{"formula": "polar Pca2_1 Hf0.5Zr0.5O2(001) slab between the Ti faces of two TiN(111) electrodes shorted together", "case": "8 cation planes thick, ordered alloy, rock-salt TiN strained to fit the film, abrupt single-domain model, polarization counted from cubic fluorite, with 1/2 O removed for each outermost cation at its top interface, polarized away from the top interface, at the interface that the polarization points toward", "xc": "r2SCAN+rVV10", "remark": "not checked against measurements; the film became distorted at an interface; the film reconstructed here", "areal density of contacts from the film's Zr to the electrode's Ti [per nm²]": 13.9, "shortest length of contacts from the film's Zr to the electrode's Ti [Å]": 2.88, "mean length of contacts from the film's Zr to the electrode's Ti [Å]": 3.37}